When SnTiBa2O6 (No. 225) is calculated with DFT-r2SCAN, the bulk over shear modulus is 1.57, the longitudinal sound speed is 6.86 km/s, the transverse sound speed is 4.03 km/s, the mean sound speed is 4.47 km/s, the Debye temperature is 560 K and the minimum lattice thermal conductivity is 1.5 W/(m K).